formula & case & functional & remark & energy relative to the bulk rutile (P42/mnm) phase without strain [meV per cation] & energy of the equally strained crystal that it was cut from relative to the bulk rutile (P42/mnm) phase without strain [meV per cation] \\
\hline
unsupported (001) slab of rutile TiO$_{2}$ (space group P42/mnm) containing 10 cation layers & biaxially strained by +2%, no adsorbates & one-shot HSE06 on r²SCAN+rVV10 orbitals and geometries & not checked against measurements; these methods wrongly put other TiO2 phases below rutile & 380.6 & 31.1 \\